r2SCAN-D4//ωB97X-D3(BJ) gives GeClI2 → GeI2 + Cl (gas phase) (remark: not checked against measurements) a bond dissociation energy at 0 K of 2.38 eV.

harmonic transition-state theory on r2SCAN+rVV10//rev-vdW-DF2 predicts that the reaction Al(C2H5)* → Al* + C2H5* on Al-terminated Al3Ta(110) (remark: the same calculation in rev-vdW-DF2 missed its lab check on barriers) has a log10 of the forward rate constant in s⁻¹ (200 °C) of 6.1, a log10 of the forward rate constant in s⁻¹ (300 °C) of 7.2, a log10 of the forward rate constant in s⁻¹ (400 °C) of 8.0 and a log10 of the backward rate constant in s⁻¹ (300 °C, per site at unit coverages) of 7.3.

ωB97M(2)//PBE0-D3(BJ) predicts that the gas-phase reaction BiH2(nPr) → BiH3 + propene (remark: not checked against measurements) has a reaction enthalpy at 298 K of 92.4 kJ/mol.

RPBE predicts that Ru vacancy diffusion along the Σ3(112)[1-10] symmetric tilt grain boundary in CsCl-type RuAl (remark: not checked against measurements) has a migration barrier (along [1-10]) of 1.72 eV, a migration barrier (along [11-1]) of 2.31 eV, a migration barrier in the easiest direction minus the bulk's of -0.24 eV and a migration barrier in the easiest direction minus the bulk's, plus the segregation energy of -0.41 eV.

r2SCAN on r2SCAN+rVV10 geometries gives a C atom (in C5H9O2; bonded to 2 O and C) of reacted tBuCOOH (split into C5H9O2 (on Hf) and H (on O)) on HfO2(-111) (monoclinic, hydroxylated, 2.3 terminal OH nm⁻² + 2.3 bridging OH nm⁻²) (coverage = 0.76/nm2) (remark: other products may be lower; less sure, as electrons probably drifted into a level that the hole pulls down) a Bader charge of C (with the core hole, counting its charge) of 0.49 e and an adsorbate's gain of Bader electrons with the core hole (which overstates the charge transfer) of 0.24.

r2SCAN ΔSCF on r2SCAN+rVV10 geometries gives a Mo atom (bonded to O and 4 Cl) of intact adsorbed MoOCl4 on TiN(111), with a full layer of O in the places of the next N, and H on one O in three (coverage 1.08 per nm²) (remark: its lab check passed, but had no case like this; an idealized termination; its calibration, in a metal, may not carry over; a bond of the surface opens; about the mean of a spin-split line; less sure for a transition metal in a compound) a core-level Mo 3d5/2 binding energy (from the Fermi level, calibrated to one measured line) of 228.92 eV.

optB88-vdW//rev-vdW-DF2 gives cyclo[C(CH3)(SiH)CHCHCHCH] adsorbed on Sc/Si-terminated ScSi(010) (axes c < a < b) (remark: the same calculation in rev-vdW-DF2 missed its lab check; the program warned about an electronic state) a formation energy (against CH4(g), SiH4(g) and H2(g)) of 4.99 eV.

DD-PBE0 predicts that substitutional N at the O site in amorphous Ga2O3 (site: O, original bonds: O–Ga 1.85 Å, O–Ga 1.85 Å, O–Ga 1.96 Å) (remark: a learned potential made the glass; not checked against measurements, and a related check on crystals missed; one site in one model) has a reaction energy of filling the O vacancy (negative if favourable) (from ½N2, charge 0 when empty and -1 when filled, Fermi level at the conduction band minimum) of -0.41 eV and a reaction energy of filling the O vacancy (negative if favourable) (from ½N2, charge +2 when empty and -1 when filled, Fermi level at the conduction band minimum) of -2.81 eV.

DD-PBE0 gives a peroxo species hosting self-trapped holes (charge state +2) in reduced-density a-InGaZnO4 (4.75 g/cm³) (on atoms within a few Å of an O site at the VBM, initially bonded to Ga (1.85 Å), Zn (1.99 Å) and In (2.07 Å)) (remark: a learned potential made the glass; not checked against measurements, and a related check on crystals missed; one site in one model) a transition level below conduction band (+2/0) of 2.53 eV and a transition level above valence band (+2/0) of 1.25 eV.

RPBE gives interstitial C at the coincidence interface of B20 CoSi(001) with Ta-terminated WC-type TaN(0001) (one solute per 1.54 nm² of interface, lattice-matched at 8:21 surface cells with a 0° twist, mismatch strain of -0.5% and -1.5% taken up by TaN) (remark: the same calculation in r2SCAN missed its lab check; an idealized interface, with no sites tried inside the TaN; the interface was relaxed in a higher electronic state; a lower, rearranged form isn't counted; the host has moments that may be an artifact; the conductor would break within itself first) a Rice-Wang change in the work of separation per solute atom (negative if embrittling) (solute on the TaN fracture surface) of -0.93 eV.

optB88-vdW//r2SCAN+rVV10 gives the reaction O-[C4H12NSi]* + Ru(EtCp)(NC4H4) → O-Ru(NC4H4)* + [C4H12NSi]EtCp (Ru(EtCp)(NC4H4) = (ethylcyclopentadienyl)(pyrrolyl)ruthenium) at a full inhibitor layer of bis(dimethylamino)dimethylsilane (bound by SiMe2(NMe2)2 + H* → SiC4H12N* + C2H7N; 2.1 per nm²), less one molecule per cell, on a-SiO2 slab with 4.1 surface OH per nm² (A = 1.45 nm² per cell) (remark: not checked against measurements; from a constrained structure, not a true saddle; one patch of a glass that a learned potential made; the reference layer relaxed to a lower form; the slab has a lower form) a transition-state energy (relative to the separated reactants) of 3.58 eV and an activation barrier (from the adsorbed state) of 4.95 eV.

PBE0-D3(BJ) gives the gas-phase reaction SiH3(NHiPr) → SiH4 + HN=CMe2 (remark: not checked against measurements) a reaction enthalpy at 298 K of 126.1 kJ/mol and a reaction entropy at 298 K and 1 bar of 141 J/(mol K).

r²SCAN predicts that wurtzite-structure AlN with 16.7% of its cation sites occupied by La (fully relaxed, single Al40La8N48 SQS, single domain) (remark: not checked against measurements) has an elastic constant C11 of 287 GPa, an elastic constant C12 of 130 GPa, an elastic constant C13 of 103 GPa, an elastic constant C33 of 307 GPa and an elastic constant C44 of 81 GPa.

r2SCAN-D4//ωB97X-D3(BJ) predicts that the gas-phase dissociative ionization e⁻ + iPrOH → CH3CH(CH2)OH⁺ (rearranged) + H + 2 e⁻ (parent molecule: isopropanol) has a thermochemical threshold energy at 0 K of 9.91 eV.

ωB97M-V/SMD//B3LYP-D4 with no outer waters gives the displacement of H2O from [Co(H2O)6]³⁺ by C3H4N2 to form [Co(C3H4N2)(H2O)5]³⁺ in aqueous solution (ligand, in any protonation state: pyrazole) (remark: this method missed its lab check; the method's mean absolute error on like measurements is 8.1 log units) a log10 of the binding constant at 25 °C of 7.2 and a standard Gibbs energy of reaction at 25 °C of -41.2 kJ/mol.

HSE06 on r2SCAN geometries gives an O atom (bonded to 2 In, 1 Ga and 1 Zn; 2.82 Å from the defect) at an O vacancy holding one H (charge -1; as H on metal; the missing O was bonded to 1 In, 1 Ga and 2 Zn; nearest metals In at 1.4 Å, In at 2.1 Å, In at 2.1 Å, Zn at 3.0 Å and Ga at 3.4 Å) in a-In–Ga–Zn–O with cation ratio In:Ga:Zn = 4:2:3 (remark: such values missed their lab check; a learned potential made the glass; metals trap two of the electrons, and in HSE06 such forms are almost never as stable as charge +1) a quadrupole coupling C_Q of ¹⁷O of -2.34 MHz.

LAK on r2SCAN geometries gives an O atom (neighbours Ga at 1.83 Å (which has 3 O), Ga at 1.87 Å (4 O), Zn at 2.02 Å (4 O); 3.07 Å from the defect) at an O vacancy (charge +1; the missing O was bonded to 3 Ga; nearest metals Ga at 1.7 Å, Ga at 1.9 Å, Ga at 2.6 Å, Ga at 3.4 Å and Zn at 3.4 Å) in amorphous In-Ga-Zn oxide (In:Ga:Zn = 1:2:1) (remark: not checked against measurements; a learned potential made the glass; this form is never the stable one in HSE06) an isotropic ¹⁷O hyperfine coupling of -34.2 MHz, a principal ¹⁷O hyperfine value (smallest in size) of -19.8 MHz, a principal ¹⁷O hyperfine value (middle in size) of -20.1 MHz and a principal ¹⁷O hyperfine value (largest in size) of -62.6 MHz.

scalar-relativistic LDA gives the Si–Rb pair (neutral atoms, isolated) (lowest state found, E(AB) − E(A) − E(B)) (remark: not checked against measurements) an interaction energy (0.5 Å apart) of 1064.1 eV, an interaction energy (0.6 Å apart) of 600.3 eV, an interaction energy (0.7 Å apart) of 361.4 eV, an interaction energy (0.8 Å apart) of 234.0 eV, an interaction energy (0.9 Å apart) of 159.1 eV and an interaction energy (1 Å apart) of 109.8 eV.

r2SCAN with a full core hole gives an O atom (neighbours In at 2.04 Å (which has 6 O), In at 2.10 Å (6 O), In at 2.11 Å (6 O)) in amorphous In-Ga oxide (In:Ga = 3:1) (defect-free, quenched sample 3, 1 eV broadening, energy scale calibrated to ZnO's measured peak) (remark: not checked against measurements; a learned potential made the glass) a peak cross-section of the O K-edge absorption (1st of 3 peaks) of 0.82 Mb, a peak cross-section of the O K-edge absorption (2nd of 3 peaks) of 0.58 Mb and a peak cross-section of the O K-edge absorption (3rd of 3 peaks) of 0.68 Mb.

LC-ωPBE-D3(BJ)/SMD//B3LYP-D4 gives hydrolytic cleavage of the germanium–silicon bond of the SiGe model compound Ge(SiH3)2(OH)-SiH3 by H2O in an aqueous medium (3 additional explicit water molecules, pure water, direct pathway without an adduct) (remark: this method missed its lab check) a Gibbs energy of the reactant complex relative to the separated reactants (25 °C) of 10.7 kJ/mol, a Gibbs energy of the transition state relative to the separated reactants (Ge-O forms, Ge-Si breaks and H transfer, 25 °C) of 174.6 kJ/mol and a Gibbs energy of the product complex relative to the separated reactants (25 °C) of 7.3 kJ/mol.

LAK ΔSCF on r2SCAN geometries gives the O atom (of those within 4 Å) whose 1s level changes most at an O vacancy holding one H (charge +1) in amorphous Ga-Zn-O with Ga:Zn = 1:1 (remark: not checked against measurements; a learned potential made the glass; some sites include a lasting rearrangement of the glass) a scatter (1σ) of the core-level O 1s binding-energy shift (over 6 sites) of 0.25 eV.

GGA-PBEsol predicts that Al-substituted Pbca Hf0.5Zr0.5O2 (antipolar orthorhombic), Al/(all cations) = 12.5%, compensating O vacancy site fraction = 3.12% (zero pressure, one Hf14Zr14Al4O62 SQS) (remark: not checked against measurements) has a shortest edge of the pseudocubic cell of 4.976 Å, a middle edge of the pseudocubic cell of 5.028 Å and a longest edge of the pseudocubic cell of 5.175 Å.

r2SCAN + harmonic transition-state theory predicts that a Si dangling bond (backed by two C and one N) near the interface of nitrided SiO2 on 4H-SiC(11-20) (0.6 Å into the 4H-SiC from interface 1, total charge 0, reaction: Si-F + H2O → Si-OH + HF) (remark: one path at one site in one model; an end point may not be fully relaxed; only H's modes are counted, with one too many at the saddle; no tunnelling; not checked against measurements) has a kinetic isotope effect on the reverse rate, hydrogen over deuterium (at 125 °C) of 1.9 and a kinetic isotope effect on the reverse rate, hydrogen over deuterium (at 400 °C) of 1.4.

r2SCAN+rVV10 predicts that the reaction OctSH → C8H17S* + H* (by S-H scission; OctSH = 1-octanethiol) on bare ruthenium(0001) (A = 1.57 nm² per cell) (remark: not checked against measurements) has a reaction energy (from the separated reactants to the adsorbed products, with the surface annealed) of -3.98 eV.

HSE06 on r2SCAN+rVV10 geometries gives vacancy-compensated Sr-doped Pca2₁ HfO2, Sr on 3.12% of cation sites and vacancies on 1.56% of O sites (film constrained in plane to the (001) net of the polar phase, biaxially strained by -2%, own lowest-energy orientation, alloy modeled by one Hf31SrO63 SQS) (remark: not checked against measurements) a highest filled level relative to the polar Pca21 film's (aligned at the anions) of -0.04 eV and a lowest empty level relative to the polar Pca21 film's (aligned at the anions) of -0.07 eV.

PBEsol at r2SCAN's lattice predicts that interstitial N next to interstitial O in diamond cubic Si (space group Fd-3m) (charge +1, Cs symmetry) has a mean distance from N to 3 Si neighbours (for the defect's N, 64-site cell, one k-point) of 1.744 Å and a mean distance from O to 2 Si neighbours (for the defect's O, 64-site cell, one k-point) of 1.779 Å.

PBEsol ΔSCF on r2SCAN+rVV10 geometries gives a Cl atom (bonded to 3 Mo of the surface; one of 2 alike) of reacted SiH2Cl2 (split into SiH2 (on Mo) and 2 × Cl (on Mo)) on clean (110) surface of molybdenum (coverage = 0.89/nm2) (remark: its lab check passed, but had no case like this; other products may be lower) a core-level Cl 2p3/2 binding energy (from the Fermi level, calibrated to one measured line) of 199.42 eV.

B2GP-PLYP-D3(BJ)//ωB97X-D3(BJ) predicts that the gas-phase dissociative ionization e⁻ + GaEtCl2 → GaCl2 + C2H5⁺ + 2 e⁻ (remark: not checked against measurements) has a thermochemical threshold energy at 0 K of 11.10 eV.

r²SCAN predicts that an O atom (bonded to 1 In and 2 Ga; 2.82 Å from the defect) at an O vacancy holding one H (charge +1; as H on metal; the missing O was bonded to 2 In and 1 Ga; nearest metals In at 1.8 Å, In at 2.0 Å, Ga at 2.8 Å, In at 3.6 Å and Ga at 3.7 Å) in amorphous In-Ga-O with In:Ga = 1:1 (remark: not checked against measurements; a learned potential made the glass; includes a lasting rearrangement of the glass; without the cell's charged background, about 0.2 eV higher per unit of positive charge; with the core hole its sign may differ) has an initial-state O 1s binding-energy shift (relative to its element's mean in the defect-free film) of 0.21 eV and an initial-state O 1s binding-energy shift (relative to the same atom without the defect) of -0.04 eV.

r2SCAN+rVV10 predicts that an inhibitor layer of N,N-dimethylaniline (bound by PhNMe2 → PhNMe2*) on a-Al2O3 slab with 7.2 surface OH per nm² (A = 1.11 nm² per cell) (remark: this method missed its lab check on layers' densities and losses; another form might fill its gaps; one patch of a glass that a learned potential made; the slab has a lower form; this layer may not form) has a reaction energy per added molecule (from 0 to 0.9 per nm²) of -1.40 eV.

scalar-relativistic r2SCAN gives the B–Xe pair (neutral atoms, isolated) (lowest-energy spin-unrestricted solution found) a net number of unpaired spins (1.6 Å apart) of 3, a net number of unpaired spins (1.8 Å apart) of 1, a net number of unpaired spins (2 Å apart) of 1, a net number of unpaired spins (2.2 Å apart) of 1, a net number of unpaired spins (2.4 Å apart) of 1 and a net number of unpaired spins (2.6 Å apart) of 1.

scalar-relativistic MP2 gives the Sn–Ta pair (neutral atoms, isolated) (lowest-energy spin-unrestricted solution found) (remark: unlike r2SCAN's) a net number of unpaired spins (2.4 Å apart) of 5.